{"compound": "BiLa6Ru3", "space_group": "P2_1/m, monoclinic", "method": "r²SCAN", "N(E_F) including spin-orbit coupling [per eV per atom]": 0.55}
{"compound": "Nb2O12SSi2", "space_group": "Cc, monoclinic", "method": "r²SCAN", "computed VBM–CBM gap [eV]": 3.72}
{"compound": "Be2Nb2Pt", "space_group": "P4/mbm, tetragonal", "method": "r²SCAN", "imaginary part of the dielectric constant due to interband transitions at 3 eV": 17, "imaginary part of the dielectric constant due to interband transitions at 5 eV": 11}
{"compound": "Hf5N6Zr", "space_group": "C2/m, monoclinic", "method": "r²SCAN", "compression modulus [GPa]": 278}
{"compound": "Y3In2Ga2", "space_group": "C2/m", "method": "r²SCAN", "magnitude of C_Q(Ga) [MHz]": 12.8, "highest-frequency Ga NQR line [MHz]": 6.58}
{"compound": "Cl6Cs2NaRb3", "space_group": "C2/m, monoclinic", "method": "r2SCAN + spin-orbit coupling", "hole-band spin splitting [meV]": 0.00, "VB spin-splitting coefficient α [eV Å]": 0.00, "spin-splitting energy ΔE (CB) [meV]": 0.00, "coefficient α of the linear-in-k spin splitting in the conduction band [eV Å]": 0.00}
{"compound": "AsCr2Se", "space_group": "P-6m2, hexagonal", "method": "r²SCAN", "net spin moment [μB/atom]": 1.75}
{"compound": "inverse spinel CuGa2O4", "space_group": "Imma, orthorhombic", "method": "r²SCAN", "elastic constant C44 [GPa]": 95.7, "elastic constant C55 [GPa]": 90.7, "elastic constant C66 [GPa]": 53.9}